Calculated properties

We ran r2SCAN on an O atom (bonded to 2 In and 2 Ga; 2.58 Å from the defect) at interstitial H (charge -1; as H on metal; nearest metals In at 1.8 Å, Ga at 1.8 Å, Zn at 2.8 Å, Ga at 3.0 Å and In at 3.1 Å) in amorphous multicomponent oxide with In, Ga and Zn cations in a mole ratio of 2:3:1 (remark: such values missed their lab check; a learned potential made the glass; usually not the lowest form at this charge) and found that its quadrupole coupling C_Q of ¹⁷O is 4.71 MHz and its field-gradient asymmetry η is 0.52.
When the reaction AlH3(N(CH3)3)* → AlH3* + N(CH3)3* on Al/Ni-terminated NiAl(110) precovered with 3.2 CH2CHCH2 per nm² (0.94 nm² cell) is calculated with rev-vdW-DF2 (remark: this method missed its lab check on clean surfaces' barriers; only an estimate, as no saddle converged; the clean surface's value is doubtful), the energy of the transition state less that on the clean surface, both relative to the gas is 0.07 eV.
We ran HSE06 ΔSCF on r2SCAN+rVV10 geometries on a Ta atom (in C2H5Cl3Ta; bonded to C and 3 Cl, and to 2 O of the surface) of the adsorbed product of the step O-TaCl4* + BEt3 → O-TaEtCl3* + BEt2Cl (earlier: TaCl5 binds at O-H and loses Cl as HCl) on OH-terminated α-cristobalite SiO<sub>2</sub>(101) bearing 4.9 single Si–OH groups per square nanometer (at a coverage of 0.61/nm²) (remark: not checked against measurements; the product may have lower forms; less sure for a transition metal in a compound) and found that its core-level Ta 4f7/2 binding-energy shift (relative to Ta bonded to 5 Cl in gaseous TaCl5) is -1.13 eV.
When an O atom (bonded to 1 In and 2 Ga at 1.85 to 2.20 Å) in a-InGaZnO<sub>4</sub> (low density, 5.53 g/cc) (sample 3, generated by quenching, no defect introduced) is calculated with r2SCAN with semicore states (remark: such values missed their lab check; a learned potential made the glass), the quadrupole coupling C_Q of ¹⁷O is 5.53 MHz.
When the elementary step Rh(CH<sub>2</sub>CHCH<sub>2</sub>)(CO)<sub>2</sub>* + O* → Rh(CH<sub>2</sub>CHCH)(CO)<sub>2</sub>* + OH* on Rh(111) is calculated with RPBE//rev-vdW-DF2, the activation barrier from the separately adsorbed reactants is 1.77 eV.
We ran HISS on a N3≡Ga• dangling bond near the SiO<sub>2</sub>/Al<sub>0.25</sub>Ga<sub>0.75</sub>N polar-face interfaces (in the Al<sub>0.25</sub>Ga<sub>0.75</sub>N layer, 0.5 Å from its metal-polar (0001) boundary with SiO<sub>2</sub> (interface 1)) (remark: one site in one model; shallow levels aren't counted) and found that its stable charge with the Fermi level at the VBM of Al0.25Ga0.75N is 1 e and its stable charge with the Fermi level at the CBM of Al0.25Ga0.75N is -1 e.
When Si_db (back-bonded to three O) near the interface of a nitrided SiO<sub>2</sub> film on a Si(110) substrate (d<sub>int</sub> = 6.1 Å (in a-SiO<sub>2</sub>, from interface #1)) is calculated with HSE06 (remark: one site in one model; this method missed its lab check), the transition level above valence band of Si (+1/0) is 0.36 eV.
When Sc/Ta co-substituted Pca2₁ HfO<sub>2</sub> (Sc on 6.25% of cation sites, Ta on 6.25% of cation sites) (stress-free boundary conditions, one quasirandom Hf<sub>28</sub>Sc<sub>2</sub>Ta<sub>2</sub>O<sub>64</sub> simulation cell, whole-cell polarization switching that swaps polar and spacer layers) is calculated with PBEsol (remark: the same calculation in r2SCAN+rVV10 missed its lab check; real films switch at far lower fields), the intrinsic coercive field from the path's steepest slope (forward) is 15.7 MV/cm and the intrinsic coercive field from the path's steepest slope (backward) is 15.2 MV/cm.
We ran rev-vdW-DF2 on CH3Cl adsorbed on Al/Ir-terminated IrAl(110) (remark: this method missed its lab check on binding energies) and found that its harmonic free energy of adsorption at 10 Pa (200 °C) is 0.67 eV, its harmonic free energy of adsorption at 10 Pa (300 °C) is 0.89 eV and its harmonic free energy of adsorption at 10 Pa (400 °C) is 1.10 eV.
When cleavage of adsorbed SiH<sub>3</sub>Br into adsorbed SiH<sub>2</sub>Br and H on HfSi(210) is calculated with non-spin-polarized r2SCAN+rVV10//rev-vdW-DF2 (remark: the same calculation in rev-vdW-DF2 missed its lab check; these minima needn't be the lowest), the forward barrier from the local minimum just before the transition state is 0.164 eV and the reverse barrier from the local minimum just after the transition state is 0.366 eV.
We ran HSE06 (partly with r2SCAN force constants) + T-matrix and Boltzmann transport on an arsenic interstitial in diamond (carbon) (q = +2, 1 unpaired spin, defect density 1e20 cm⁻³, RTA at 300 K without phonon-carrier scattering) (remark: the same calculation in r2SCAN missed its lab check on dopants that give free carriers; leaves out scattering by the defect's spin or reorientation; from a small supercell, whose images affect the defect strongly) and found that its phonon frequency (below which 50% of the heat is carried) is 3.8 THz and its phonon mean free path (below which 50% of the heat is carried) is 1400 nm.
When the gas-phase oxidative addition Pt(PF3)3 + Si2H6 → Pt(SiH3)2(PF3)3 is calculated with ωB97M-V//ωB97X-D3(BJ) (remark: this method missed its lab check on activation energies), the activation enthalpy at 298 K (from separated reactants, singlet path) is 13.2 kJ/mol.